At the MACE-MPA-0 (machine-learned potential) level, P₃Rh₄Sr in P4/mmm shows a mean atomic volume of 17.0 Å3/atom.

According to optB88-vdW, CaLaN in P4/nmm has a wavenumber of the lowest-lying optical phonon at the Brillouin zone centre (negative if imaginary) of 70.19 cm-1.

According to PBEsol, Pt₇V₆ in R3̄m has a net magnetization of 0.27 μB per atom.

At the LDA level, Cd₃S₆Te₂Zn₅ in P3m1 (remark: doubtful: it includes the strain energy of another functional's geometry) shows an enthalpy of formation of -0.65 eV per atom.

According to BEEF-vdW, AgAuNi₂Pb₄ in P2/m (fixed Ni₂AuAgSn₄ cell) has a density of states within about 0.2 eV of the Fermi energy of 0.487 states/eV per atom.

According to PBEsol, Cd₅S₂Se₂Te in P1 (ordering with Cm symmetry, 58% of pairs unlike) has a density of states within about 0.4 eV of the Fermi energy of 0.175 states/eV per atom and a total-energy difference E − E(ordered C2/m) of -0.293 meV atom⁻¹.

At the PBEsol level, NaCl-type BiLu (-1% strain applied along the [001] axis) shows a density of states within about 0.2 eV of the Fermi energy of 0.153 states/eV per atom, an avg. Fermi velocity vF of 7.715 10⁵ m/s, an energy relative to the unstrained structure of 1.513 meV atom⁻¹ and a uniaxial tensile stress (negative in compression) of -1.588 GPa.

According to r²SCAN, CaGe2O5 in P-1 has a calculated minimum direct band gap of 3.382 eV.

At the r²SCAN level, MgCdCu2O4 in Cmmm shows a mean atomic volume of 10.2 Å3/atom.

According to optB88-vdW, LiOsSnV in F4̄3m has a Poisson's ratio νH in the Hill approximation of 0.356, a speed of sound (longitudinal, polycrystalline) of 4.771 km s⁻¹, a transverse acoustic velocity vT in polycrystalline form of 2.257 km s⁻¹ and a θD from the mean sound velocity of 306.3 K.

At the MACE-MPA-0 (machine-learned potential) level, As₄GeMgSiZn in I4̄ (+1.2% strain applied along the [110] axis) shows a mean atomic volume of 23.9 Å3/atom.

According to r²SCAN, Au₃Ca₂Ga₄Ni in P4̄m2 ((100) biaxial strain, ε = +3.6%) (remark: doubtful) has a density of states within about 0.2 eV of the Fermi energy of 0.478 states/eV per atom and an energy relative to the unstrained structure of 17.66 meV atom⁻¹.